Computed values

compound, space group, case, theory, remark, mean rate of pure mass-difference scattering of phonons by defects at 2 THz [ns⁻¹], mean rate of pure mass-difference scattering of phonons by defects at 3 THz [ns⁻¹], mean rate of pure mass-difference scattering of phonons by defects at 4 THz [ns⁻¹], mean rate of pure mass-difference scattering of phonons by defects at 6 THz [ns⁻¹], mean rate of pure mass-difference scattering of phonons by defects at 8 THz [ns⁻¹], mean rate of pure mass-difference scattering of phonons by defects at 12 THz [ns⁻¹]
3C-SiC, F-43m, "Zr at the C position, neutral, Zr relaxed off the site, like an interstitial beside a vacancy, 1e20 defects/cm³", HSE06 (partly with r2SCAN force constants) + T-matrix and Boltzmann transport, "the same calculation in r2SCAN missed its lab check; from a small supercell, whose images affect the defect strongly", 0.63, 4.5, 26, 330, 99, 65